r2SCAN predicts that RhCaSbO₆ (#163) has a N(EF) of 0.21 per eV per atom.
r2SCAN+U gives Mn₃YbBa₄O₁₂ (#166) a bandgap calculated with spin–orbit coupling (SOC) of 0.00 eV.
r2SCAN gives Ga₂TaHf₂ (#127) a worst-axis resistivity scaling figure of merit ρ0 × λ of 18.5 ×10⁻¹⁶ Ω m².
r2SCAN predicts that GaCu₆Ge (#25) has a ΔEf of -0.04 eV/atom.
r2SCAN predicts that In₆PtRhBa₂ (#71) has an absorptive part ε2 of the interband dielectric function averaged from 800 to 2500 nm of 30.
r2SCAN predicts that Zn₂PdIr₂MgY₃ (#38) has a λ at the reflectance dip of 470 nm and a dip reflectivity R_dip of 52 %.
r2SCAN predicts that β-NH₄LiSO₄ (#33) has a ⟨V_Bader⟩(Li) of 3.0 Å3, a ⟨V_Bader⟩(N) of 15.7 Å3, a ⟨V_Bader⟩(H) of 2.6 Å3, a ⟨V_Bader⟩(S) of 3.5 Å3 and a ⟨V_Bader⟩(O) of 17.0 Å3.
r2SCAN+U+rVV10 shifted to the HSE06 gap gives MoCs₃Br₇ (#8) a calculated optical absorption onset relative to Eg of 0.21 eV, a direct absorption edge (α = 10 μm⁻¹) of 1.47 eV, an α at 589 nm (direct transitions only) of 1.6 per μm and a limiting efficiency of a 0.5-micrometre-thick solar cell based on the direct absorption spectrum of 24.1 %.
r2SCAN gives NASICON-type CsZr₂P₃O₁₂ an O 2p electron count per atom (filled states) of 5.0 and a centroid of the occupied O 2p PDOS (E_VBM = 0) of -2.55 eV.
r2SCAN+rVV10 predicts that SbBr₃ (#62) has a principal component of the electric field gradient at the antimony site of -20.5 ×10²¹ V/m², a η of the EFG at Sb of 0.21, a magnitude of the Sb quadrupole coupling constant of 269 MHz and a highest nuclear quadrupole resonance frequency of antimony of 80.0 MHz.
r2SCAN gives Ru₃MnSi₂ (#123) a ⟨q_Bader⟩(Mn) of 0.72 e, a ⟨q_Bader⟩(Ru) of -0.79 e and a ⟨q_Bader⟩(Si) of 0.83 e.
r2SCAN+rVV10 predicts that Sr₃P (#62) has an unscreened plasma frequency of 0.49 eV, a vF,rms of 1.82 ×10⁵ m/s, a resistivity–mean free path product (ρλ) of 443 ×10⁻¹⁶ Ω m², a minimum plasma frequency of 0.33 eV, a maximum plasma energy ħω_p of 0.67 eV and a ρ × λ (best axis) of 243 ×10⁻¹⁶ Ω m².